DFT-PBEsol gives the band of the Hf-O stretch of O bonded to Hf and Si (mixed with the motion of the slab's own bonds; one mode per cell) at the reacting site after the step O-H* + Hf(NEtMe)4 → O-Hf(NEtMe)3* + HNEtMe on Si(100)-2×1 saturated with one OH and one H per dimer (OH groups aligned on one side of the row) (1.2 nm² per periodic cell) (remark: not checked against measurements; the product may have lower forms; rough, from few k-points) an infrared intensity (per cell, summed over both in-plane directions) of 8.1 km/mol.

DFT-HSE06 predicts that an O vacancy with added N near the interface of amorphous HfO2 on amorphous In3GaZn2O8 (0.5 Å into the amorphous In3GaZn2O8 from interface 2) (remark: one site in one model; a metastable level; the glass itself may hold the carrier; includes a wider rearrangement of the stack; this method missed its lab check) has a transition level above valence band of amorphous In3GaZn2O8 (0/-1) of 2.05 eV.

DFT-r2SCAN predicts that H_i point defect near the interface of a-HfO2 on a-In2O3 (d = 6.8 Å from interface 2 into a-In2O3, bonding: 1 O (q = +1), 2 In (q = -1), E_F = VBM of a-In2O3, reference: molecular H2) (remark: one site in one model; not converged with the cell's size; not checked against measurements) has a formation energy (charge 0) of 2.43 eV.

ωB97M-V with measured sublimation enthalpies and rev-vdW-DF2's formation energy of the solid gives the reaction 2 Ni(CH2CHCH2)Cp(g) + SiCl4(g) + 4 H2(g) → Ni2Si(s) + 2 CpH(g) + 2 CH3CHCH2(g) + 4 HCl(g) (remark: this method missed its lab check) a reaction enthalpy at 298 K of -1.73 eV.

transition-state theory on r2SCAN+rVV10 predicts that the reaction O-H* + MoO2Cl2 → O-MoO2Cl* + HCl at a full inhibitor layer of methanesulfonic acid (bound by MeSO3H + OH* → CH3SO3* + H2O; 3.4 per nm²) on amorphous SiO2 surface with an OH density of 4.1 nm⁻² (lateral cell area 1.45 nm², under 10 Pa of gas) (remark: not checked against measurements; one patch of a glass that a learned potential made; the slab has a lower form; with estimated vibrations) has a log10 of the prefactor of the reaction from the adsorbed state in s⁻¹ (400 °C) of 12.4 and a log10 of the rate constant of the reaction from the adsorbed state in s⁻¹ (400 °C) of -3.0.

r2SCAN+rVV10//rev-vdW-DF2 gives CH2OH on Cu(111) (remark: the same calculation in rev-vdW-DF2 missed its lab check) a formation energy (against CH4(g), H2O(g) and H2(g)) of 1.76 eV.

DFT-r2SCAN gives an O atom (bonded to 2 In, 1 Ga and 1 Zn; 3.15 Å from the defect) at an O vacancy (charge +2; the missing O was bonded to 1 In, 1 Ga and 2 Zn; nearest metals Zn at 1.7 Å, In at 2.3 Å, Ga at 2.5 Å, Zn at 3.1 Å and Zn at 3.3 Å) in a-InGaZnO (In:Ga:Zn = 1:1:2) (remark: such values missed their lab check; a learned potential made the glass; includes a lasting rearrangement of the glass; the sign means little, as η is near 1) a quadrupole coupling C_Q of ¹⁷O of -4.11 MHz and a field-gradient asymmetry η of 0.90.

optB88-vdW//rev-vdW-DF2 predicts that atomic H adsorbed on Al/Sc-terminated Al3Sc(111) precovered with 6.9 H per nm² (slab cell with a surface area of 2.03 nm²) (remark: the same calculation in rev-vdW-DF2 missed its lab check on clean surfaces; the search may have missed a lower arrangement of the layer; the clean surface's cell may differ in width) has a change in adsorption energy from the clean surface (positive if weaker) of 0.26 eV.